Calculations on ZrSnO4 (space group P-3m1) (+1.5% equibiaxial strain in (0001), other strain components zero) with GW (G₀W₀@PBE) yield a calculated minimum direct band gap of 3.367 eV.
With LDA, we obtain for Cd2TiSnO6 (space group R3) (+2% equibiaxial strain in (0001), other strain components zero) a calculated minimum direct band gap of 2.005 eV.